First-principles data

Task: estimate the DFT-PBEsol result for NiPt (R-3m).
Answer: magnetic moment 0.5 μ_B/atom
In the lab, NiPt (disordered, Fm-3m) shows a saturation moment per atom of 0.25 μB (disordered, vibrating sample magnetometer).

Task: estimate the DFT (LDA) result for Zr4Ta4Si3Ge (Amm2).
Answer: electronic density of states near the Fermi level (within about 0.4 eV) 0.526 states/eV per atom

Task: estimate the DFT-PBEsol result for K2Na2SeTe (P4mm) (remark: without LO-TO splitting).
Answer: highest-frequency Γ mode without LO–TO splitting 201 cm^-1

Q: What does DFT-r2SCAN give for GaIn2B2N5 (Cm)?
A: The ρ_calc is 6.360 g/cm^3, the mean nearest-neighbour distance is 1.747 Å, the lattice parameter a is 15.55 Å, the unit-cell parameter b is 3.007 Å, the c-axis length is 4.563 Å and the ∠(a, c) of the conventional cell is 106.8 degrees.

Task: estimate the DFT-PBEsol result for Ti3W3Au2 (R32).
Answer: formation energy from the elements -0.1 eV/atom

Task: estimate the DFT-HSE06 result for orthorhombic NiGe (Pnma) (+2% uniaxial strain along [001], other dimensions held).
Answer: frequency of the lowest Γ-point optical mode (negative values denote imaginary frequencies) 104.8 cm^-1

Task: estimate the DFT (LDA) result for CrMn2Ru (Fm-3m) (remark: doubtful).
Answer: formation energy from the elements 0.2 eV/atom

Q: What does SOGGA give for Zn3Au2Y (P6/mmm, No. 191)?
A: The formation energy from the elements is -0.5 eV/atom.